compound; symmetry; case; functional; result
Mg2RhAl3; R-3m; at p = 10 GPa; r²SCAN; cell volume per atom 15 A^3/atom
Co2AlSi; Fm-3m; alternating spin-up and spin-down (110) planes; HSE06; "near-Fermi-level density of states (DOS, window half-width ≈ 0.4 eV) 0.312 states/eV per atom; largest atomic spin magnetic moment 0.950 μB; total energy with respect to the ferromagnetically initialised solution 203.4 meV per Co atom"